First-principles data

Mn2FeMoO6 in R3 by r²SCAN => crystal density 5.51 g/cc, E_compound − E_competing phases 80 meV/atom, cohesive energy (E_coh) 5.30 eV/atom, density of states at the Fermi energy 0.32 per eV per atom
PbCl2-type europous fluoride by r²SCAN => calculated bandgap energy 0.94 eV
Pd3B in Pnma by r²SCAN => heat of formation -0.27 eV/atom
Pd3P2S8 in P-3m1 by r²SCAN+rVV10 => net magnetization 0.00 Bohr magnetons per atom